First-principles data

| Crystal | Space group | System | Theory | Interaction energy of the pair (negative for attraction) [eV] |
|---|---|---|---|---|
| Cu8Au7V | Fmmm, #69 | close pair | CHGNet 0.3.0 (machine-learned potential) | 0.113 |